According to GGA-PBE, the (010) surface of SnGeSi4 (space group Imm2) (8.0 Å film, hydrogen-capped) has an ionization potential of 4.48 eV. At the PBEsol+U level, a (100)-oriented beta-CsCrCl<sub>3</sub> surface (12.4 Å thick) (remark: not the ground state) shows a magnetic moment of 0.80 μB/atom. At the GGA-PBE level, an As-on-Li substitution (AsLi) in cubic Pd<sub>3</sub>Li (space group Pm-3m) (1-in-8 replacement) shows a substitution energy of 0.17 eV. According to GGA-PBE, monoclinic Al<sub>6</sub>AsP<sub>2</sub>Sb<sub>3</sub> (space group Cm) has a hole mass (harmonic mean over directions) of 0.212 m_e, a shear modulus (Hill average) of 34.83 GPa, a Young's modulus (Hill average) of 87.45 GPa, a highest zone-centre vibration of the computed cell of 395.1 cm⁻¹ and an energy of mixing from Al2AsSb and Al2PSb in the R3m structure of -0.394 meV/atom. At the r2SCAN meta-GGA level, a Sb-on-Nb substitution (SbNb) in hexagonal TaNbC<sub>2</sub> (space group P-6m2) (1-in-8 replacement) shows a substitution energy of 5.73 eV. At the GGA-PBE level, a neutral Zn-on-Mg antisite (ZnMg) in rhombohedral MgZn<sub>3</sub>O<sub>4</sub> (space group R3m) (supercell of 32 atoms) shows a mean outward shift of the defect site's first shell of neighbours of 0.022 Å and a largest shift of a host atom of 0.023 Å. At the SCAN level, YNb6Sn6 (space group P6/mmm) shows a density of states within about 0.4 eV of the Fermi level of 0.373 states/eV per atom. According to GGA-PBE, Ge substituting for Sb in GaAlSbBi (space group R3m) (1 in 7) (remark: doubtful) has a lattice constant c of 21.87 Å and a change in volume per atom of -2.086 %. According to DFT-LDA, orthorhombic IrPd<sub>2</sub>Ni<sub>3</sub>Si<sub>3</sub> (space group Amm2) (remark: doubtful: it includes the strain energy of another functional's geometry) has a formation energy of -0.63 eV/atom. At the TPSS level, orthorhombic GeCSi<sub>4</sub> (space group C222<sub>1</sub>) shows a hole mass (harmonic mean over directions) of 0.363 m_e. At the GGA-PBE level, rock-salt NdO shows a mean Fermi velocity of 1.529 10⁵ m/s and a largest spin moment on one atom of 3.210 μB. According to SevenNet-0+D3(BJ) (machine-learned potential), orthorhombic Na<sub>2</sub>TaNbO<sub>6</sub> (space group Amm2) has a volume of 16.7 Å³/atom. According to GGA-PBEsol, a Nb-on-Hf substitution (NbHf) in rhombohedral Mn<sub>2</sub>HfTiO<sub>6</sub> (space group R3) (1-in-4 replacement) has a net spin moment of the cell of 1 μB and a largest spin moment on one atom of 4.433 μB. At the RPBE level, a (100)-oriented tetragonal SnGeO<sub>4</sub> surface (space group P-42<sub>1</sub>m) (6.9 Å thick) (remark: doubtful: it includes the strain energy of another functional's geometry) shows a surface energy of 0.61 J/m2. According to DFT-LDA, the (110) surface of GaAlN2 (space group P4/mmm) (10.3 Å film) has an ionization potential of 4.66 eV. According to GGA-PBE, the (010) surface of lautite (CuAsS) (space group Pnma) (5.6 Å thick) has an electron affinity of 3.86 eV. According to DFT-LDA, trigonal InGaAlAs<sub>3</sub> (space group P3m1) has a lattice constant a of 4.070 Å, a lattice constant c of 9.999 Å, a density of 5.050 g/cm³, a mean distance to the nearest neighbour of 2.462 Å and a shortest distance between two atoms of 2.427 Å. According to GGA-PBE, a N-on-O substitution (NO) (site 4 of 4) in rhombohedral CdZn<sub>3</sub>O<sub>4</sub> (space group R3m) (25% N doping) (remark: doubtful) has a net spin moment of the cell of 0.146 μB and a largest spin moment on one atom of 0.066 μB. At the GLLB-SC level, alpha-ZrNBr shows a calculated band gap of 3.49 eV. At the GGA-PBE level, Ta3CN2 (space group P-6m2) shows a lattice constant a of 2.986 Å and a lattice constant c of 8.660 Å. According to GGA-PBE, InAlP2 (space group P3m1) has a lattice constant a of 4.038 Å, a lattice constant c of 6.654 Å, a density of 3.600 g/cm³, a mean distance to the nearest neighbour of 2.432 Å and a mean distance from In to its 4 nearest neighbours of 2.539 Å. At the r2SCAN meta-GGA level, zinc-blende SiGe shows a lattice constant a of 5.558 Å, a density of 3.897 g/cm³, a mean distance to the nearest neighbour of 2.406 Å and a shortest distance between two atoms other than H of 2.406 Å. At the GGA-PBE level, the (001) surface of RuPd2NiGe2 (space group P-4m2) (19.5 Å film) shows a work function of 4.64 eV. According to GGA-PBEsol, a (001)-oriented monoclinic Co<sub>2</sub>GeS<sub>2</sub>Se surface (space group P2<sub>1</sub>) (16.6 Å thick) has a mean distance to the nearest neighbour of 2.222 Å, a distance between the film's outermost nuclei of 15.32 Å and a shortest distance between two atoms of 2.088 Å.